Calculations on w-Al0.75Sc0.25N:(Si,C) with Si substituting 2.08% of cations and C substituting 2.08% of anions (zero stress, single Al35Sc12SiCN47 SQS, lowest-energy unconstrained switching path found, 48 f.u. reversed) with r2SCAN+rVV10 (remark: not checked against measurements) yield an activation barrier for ferroelectric switching of 77.5 meV per formula unit.
Calculations on beryllium-doped wurtzite ZnO (25% of cation sites) ((0001) film, +3% biaxial strain, Zn36Be12O48 SQS cell, homogeneous polarization switching via the h-BN-like structure) with r2SCAN (remark: not checked against measurements) yield an activation barrier for ferroelectric switching of 152.0 meV per formula unit, an energy of the polarization-reversed state with respect to the starting state, for a fixed dopant arrangement of -3.5 meV per formula unit and a c-axis spontaneous polarization, half the polarization change on switching of 80.5 μC cm⁻².
Calculations on polar o-ZrO2 co-doped with cation-site Y (3.12%) and anion-site H (1.56%) (zero stress, single Zr31YO63H SQS, lowest-energy unconstrained switching path found, 32 f.u. reversed) with HSE06 on r2SCAN+rVV10 geometries (remark: not checked against measurements; its saddle is one of uniform reversal) yield an activation barrier for ferroelectric switching of 37.6 meV per formula unit.
With LDA, we obtain for the polar Pca2₁ phase of HfO2 with 6.25 cat.% Gd and compensating vacancies on 1.56% of O sites (ε = 0% (biaxial), (001) film, Hf30Gd2O63 SQS supercell, uniform P reversal, spacer and polar layers trading places) (remark: not checked against measurements) an activation barrier for ferroelectric switching of 57.3 meV per formula unit, an energy of the polarization-reversed state with respect to the starting state, for a fixed dopant arrangement of 20.3 meV per formula unit and a c-axis spontaneous polarization, half the polarization change on switching of 51.3 μC cm⁻².
With r2SCAN, we obtain for polar orthorhombic (Pca21) ZrO2 with La on 6.25% of the cation sites and compensating vacancies on 1.56% of the O sites ((111) film at 0% biaxial strain, one quasi-random Zr30La2O63 cell, uniform polarization reversal with oxygen crossing the cation planes, through Pbcm) (remark: not checked against measurements) an activation barrier for ferroelectric switching of 135.0 meV per formula unit, an energy of the polarization-reversed state with respect to the starting state, for a fixed dopant arrangement of 5.5 meV per formula unit and a c-axis spontaneous polarization, half the polarization change on switching of 66.8 μC cm⁻².
Calculations on zinc-doped wurtzite BeO (41.7% of cation sites) (zero stress, single Be28Zn20O48 SQS, lowest-energy unconstrained switching path found, 48 f.u. reversed) with r2SCAN (remark: not checked against measurements) yield an activation barrier for ferroelectric switching of 47.4 meV per formula unit.
Calculations on the polar Pca2₁ phase of Hf0.5Zr0.5O2 with 3.12 cat.% Ba and compensating vacancies on 1.56% of O sites ((001) film, biaxial strain ε = +2%, one Zr16Hf15BaO63 quasirandom cell, lowest-lying unconstrained +P to −P path found, 32 f.u.) with PBEsol (remark: not checked against measurements; the path passes a structure below both polar states; its saddle is one of uniform reversal) yield an activation barrier for ferroelectric switching of 17.8 meV per formula unit.
With r2SCAN, we obtain for the polar Pca2₁ phase of Hf0.5Zr0.5O2 with 6.25 cat.% Lu and compensating vacancies on 1.56% of O sites ((111) film, biaxial strain ε = 0%, one Hf15Zr15Lu2O63 quasirandom cell, lowest-lying unconstrained +P to −P path found, 32 f.u.) (remark: not checked against measurements; its saddle is one of uniform reversal) an activation barrier for ferroelectric switching of 43.1 meV per formula unit.
With PBEsol, we obtain for wurtzite GaN alloyed with Be and Sn at 25% and 25% of the cation sites, respectively (zero stress, single Ga24Be12Sn12N48 SQS, lowest-energy unconstrained switching path found, 48 f.u. reversed) (remark: not checked against measurements) an activation barrier for ferroelectric switching of 88.7 meV per formula unit.
Calculations on polar orthorhombic (Pca21) HfO2 with La on 6.25% of the cation sites and compensating vacancies on 1.56% of the O sites ((111) film at -3% biaxial strain, one quasi-random Hf30La2O63 cell, uniform polarization reversal with oxygen crossing the cation planes, through Pbcm) with r2SCAN (remark: not checked against measurements) yield an activation barrier for ferroelectric switching of 145.5 meV per formula unit, an energy of the polarization-reversed state with respect to the starting state, for a fixed dopant arrangement of 18.1 meV per formula unit and a c-axis spontaneous polarization, half the polarization change on switching of 65.8 μC cm⁻².
With PBEsol, we obtain for wurtzite AlN with Mg on 16.7% of the cation sites and Hf on 16.7% of the cation sites ((0001) film at +1% biaxial strain, one quasi-random Al32Mg8Hf8N48 cell, lowest unconstrained path found for polarization reversal in 48 formula units) (remark: not checked against measurements) an activation barrier for ferroelectric switching of 56.8 meV per formula unit.
Calculations on the polar Pca2₁ phase of Hf0.5Zr0.5O2 with 12.5 cat.% Gd and compensating vacancies on 3.12% of O sites ((001) thin film, in-plane biaxial strain 0%, one Hf14Zr14Gd4O62 quasirandom supercell, homogeneous ferroelectric switching along the Pbcm path in which O²⁻ penetrates the cation planes) with LDA (remark: not checked against measurements) yield an activation barrier for ferroelectric switching of 164.8 meV per formula unit, an energy of the polarization-reversed state with respect to the starting state, for a fixed dopant arrangement of 24.8 meV per formula unit and a c-axis spontaneous polarization, half the polarization change on switching of 71.2 μC cm⁻².
Calculations on polar orthorhombic (Pca21) HfO2 with Ce on 12.5% of the cation sites ((001) film at +2% biaxial strain, one quasi-random Hf28Ce4O64 cell, uniform polarization reversal with the polar and spacer layers swapping roles) with PBEsol (remark: not checked against measurements) yield an activation barrier for ferroelectric switching of 16.4 meV per formula unit, an energy of the polarization-reversed state with respect to the starting state, for a fixed dopant arrangement of 4.4 meV per formula unit and a c-axis spontaneous polarization, half the polarization change on switching of 42.1 μC cm⁻².
Calculations on the polar Pca2₁ phase of HfO2 with 6.25 cat.% Sc and compensating vacancies on 1.56% of O sites ((001) film, biaxial strain ε = +3%, one Hf30Sc2O63 quasirandom cell, lowest-lying unconstrained +P to −P path found, 32 f.u.) with HSE06 on r2SCAN+rVV10 geometries (remark: not checked against measurements; the path passes a structure below both polar states; its saddle is one of uniform reversal) yield an activation barrier for ferroelectric switching of 6.9 meV per formula unit.
With r2SCAN+rVV10, we obtain for polar orthorhombic (Pca21) Hf0.75Zr0.25O2 with Si on 3.12% of the cation sites (stress-free, one quasi-random Hf23Zr8SiO64 cell, uniform polarization reversal with the polar and spacer layers swapping roles) (remark: not checked against measurements; another path to the same state is lower) an activation barrier for ferroelectric switching of 66.3 meV per formula unit.
With r2SCAN, we obtain for Mg,W-codoped polar orthorhombic ZrO2 (Pca2₁) with 3.12% Mg and 3.12% W on the cation sites (zero stress, single Zr30MgWO64 SQS, lowest-energy unconstrained switching path found, 32 f.u. reversed) (remark: not checked against measurements) an activation barrier for ferroelectric switching of 19.6 meV per formula unit.
Calculations on polar o-Hf0.75Zr0.25O2 with 6.25% of the cations replaced by Si (zero stress, single Hf23Zr7Si2O64 SQS, homogeneous polarization switching via Pbcm, O ions crossing the cation planes) with r2SCAN+rVV10 (remark: not checked against measurements) yield an activation barrier for ferroelectric switching of 186.3 meV per formula unit, an energy of the polarization-reversed state with respect to the starting state, for a fixed dopant arrangement of -0.7 meV per formula unit and a c-axis spontaneous polarization, half the polarization change on switching of 81.5 μC cm⁻².
With r2SCAN+rVV10, we obtain for the polar Pca2₁ phase of ZrO2 with 6.25 cat.% Er and compensating vacancies on 1.56% of O sites ((001) thin film, in-plane biaxial strain -2%, one Zr30Er2O63 quasirandom supercell, homogeneous ferroelectric switching with the path passing through the tetragonal polymorph) (remark: not checked against measurements) an activation barrier for ferroelectric switching of 31.5 meV per formula unit, an energy of the polarization-reversed state with respect to the starting state, for a fixed dopant arrangement of 14.5 meV per formula unit and a c-axis spontaneous polarization, half the polarization change on switching of 54.0 μC cm⁻².
Calculations on o-Hf0.5Zr0.5O2 (Pca2₁, polar) ((101) thin film, in-plane biaxial strain +2%, one Hf16Zr16O64 quasirandom supercell, homogeneous ferroelectric switching with the path passing through the tetragonal polymorph) with r2SCAN (remark: not checked against measurements; the tetragonal structure is distorted) yield an activation barrier for ferroelectric switching of 42.0 meV per formula unit and a c-axis spontaneous polarization, half the polarization change on switching of 45.7 μC cm⁻².
Calculations on the polar Pca2₁ phase of HfO2 with 12.5 cat.% Gd and compensating vacancies on 3.12% of O sites ((001) thin film, in-plane biaxial strain 0%, one Hf28Gd4O62 quasirandom supercell, homogeneous ferroelectric switching along the Pbcm path in which O²⁻ penetrates the cation planes) with r2SCAN+rVV10 (remark: not checked against measurements) yield an activation barrier for ferroelectric switching of 179.6 meV per formula unit, an energy of the polarization-reversed state with respect to the starting state, for a fixed dopant arrangement of 26.7 meV per formula unit and a c-axis spontaneous polarization, half the polarization change on switching of 69.3 μC cm⁻².
With r2SCAN+rVV10, we obtain for wurtzite-structure ZnO with 4.17% cation-site occupancy by germanium and 4.17% charge-compensating metal-site vacancies (no applied stress, one quasirandom Zn44Ge2O48 supercell, single-domain homogeneous reversal by way of the h-BN-type structure) (remark: not checked against measurements) an activation barrier for ferroelectric switching of 79.1 meV per formula unit, an energy of the polarization-reversed state with respect to the starting state, for a fixed dopant arrangement of 0.0 meV per formula unit and a c-axis spontaneous polarization, half the polarization change on switching of 84.7 μC cm⁻².
Calculations on wurtzite AlN alloyed with Zn and Hf at 16.7% and 16.7% of the cation sites, respectively ((0001) film, biaxial strain ε = +1%, one Al32Zn8Hf8N48 quasirandom cell, lowest-lying unconstrained +P to −P path found, 48 f.u.) with PBEsol (remark: not checked against measurements) yield an activation barrier for ferroelectric switching of 65.9 meV per formula unit.
With LDA, we obtain for the polar Pca2₁ phase of HfO2 with 6.25 cat.% Ca and compensating vacancies on 3.12% of O sites ((001) thin film, in-plane biaxial strain -2%, one Hf30Ca2O62 quasirandom supercell, homogeneous ferroelectric switching along the Pbcm path in which O²⁻ penetrates the cation planes) (remark: not checked against measurements) an activation barrier for ferroelectric switching of 129.1 meV per formula unit, an energy of the polarization-reversed state with respect to the starting state, for a fixed dopant arrangement of -0.1 meV per formula unit and a c-axis spontaneous polarization, half the polarization change on switching of 64.7 μC cm⁻².
With r2SCAN+rVV10, we obtain for wurtzite GaN with Sr on 12.5% of the cation sites and Sn on 12.5% of the cation sites (stress-free, one quasi-random Ga36Sr6Sn6N48 cell, lowest unconstrained path found for polarization reversal in 48 formula units) (remark: not checked against measurements) an activation barrier for ferroelectric switching of 79.3 meV per formula unit.